| Formula | Case | Method | Remark | Ga 2p core-level shift (CLS) from the mean Ga binding energy in the pristine film [eV] |
|---|---|---|---|---|
| a-InGaZnO4 | Ga atom (neighbours O at 1.90, 1.90, 1.91 and 1.96 Å; H at 1.90 Å; nearest metal Ga at 3.10 Å; 1.9 Å from the defect) at an O vacancy holding one H (charge +1; as H on metal; the missing O was bonded to 1 In and 2 Ga; nearest metals Ga at 1.9 Å, Ga at 2.1 Å, In at 2.3 Å, Zn at 2.8 Å and Zn at 3.1 Å) | HSE06 ΔSCF on r2SCAN geometries | not checked against measurements; a learned potential made the glass; includes a lasting rearrangement of the glass; without the cell's charged background, about 0.2 eV higher per unit of positive charge | 0.07 |